First-principles data

Formula; System; Method; Result
gaseous LaCl2; -; PBE0-D3(BJ); "La-Cl distance (centre to ligand) 2.543 Å; intrinsic atomic orbital charge on the central La 0.72 e; Bader charge on the central La 1.41 e"
gaseous LaCl2(OSiMe3); -; PBE0-D3(BJ); "La-Cl distance (centre to ligand) 2.608 Å; La-O distance (centre to ligand) 2.088 Å; intrinsic atomic orbital charge on the central La 1.24 e; Bader charge on the central La 2.13 e"
gaseous LaCl2(NMe2); -; PBE0-D3(BJ); "La-Cl distance (centre to ligand) 2.623 Å; La-N distance (centre to ligand) 2.192 Å; intrinsic atomic orbital charge on the central La 1.17 e; Bader charge on the central La 2.06 e"
gaseous LaCl2(SMe)⁻; doublet, anion of: dichloro(methanethiolato)lanthanum; ωB97X-D3(BJ); "La-Cl distance (center to ligand) 2.677 Å; La-S distance 2.718 Å; Cl-La-Cl angle 117 degrees; smallest Cl-La-S angle 111 degrees; largest Cl-La-S angle 115 degrees"
gaseous LaCl2(OiPr)⁻; doublet, anion of: dichloro(isopropoxo)lanthanum; ωB97X-D3(BJ); "La-Cl distance (center to ligand) 2.690 Å; La-O distance 2.183 Å; Cl-La-Cl angle 114 degrees; Cl-La-O angle 110 degrees"